| Formula | Space group | Theory | Calculated band gap [eV] |
|---|---|---|---|
| Hf3Zr5S4 | Cm | HSE06 | 0.00 |